Simulation summary

1. monoclinic ferric arsenate: r2SCAN+U hole effective mass at 7° from the a* axis 3.0 m_e, hole effective mass at 7 degrees from the crystallographic c direction 4.3 m_e, hole mass along the b-axis 9.7 m_e
2. Sn(AsO4)(OH) (space group P-1): DFT-r2SCAN hole effective mass at 25° from [111] 1.9 m_e, hole effective mass at 9° from [1−1−1] 3.3 m_e, hole effective mass at 10° from [1−11] 4.2 m_e
3. C12H7ClFN3 (space group P-1, no. 2): r2SCAN+rVV10 m_h at 22° to [100] 19 m_e, hole effective mass at 7° from [11−1] 31 m_e
4. K3PaNb2O9 (space group P-3m1, no. 164): DFT-r2SCAN in-plane (ab) hole effective mass 2.1 m_e, effective mass of holes in the c direction 2.1 m_e